Calculated properties

1. amorphous indium-gallium oxide (1:5 In:Ga), Ga atom (bonded to 4 O; 3.60 Å from the defect) at interstitial H (charge +1; as a hydroxyl; nearest metals Ga at 2.4 Å, Ga at 2.5 Å, Ga at 2.7 Å, Ga at 2.7 Å and In at 3.5 Å): DFT (r2SCAN) (remark: not checked against measurements; a learned potential made the glass; includes a lasting rearrangement of the glass; without the cell's charged background, about 0.2 eV higher per unit of positive charge; with the core hole its sign may differ) initial-state Ga 1s binding energy relative to the average for gallium in the defect-free film 0.41 eV, initial-state Ga 1s core-level shift (CLS) from the same atom's binding energy in the pristine structure 0.13 eV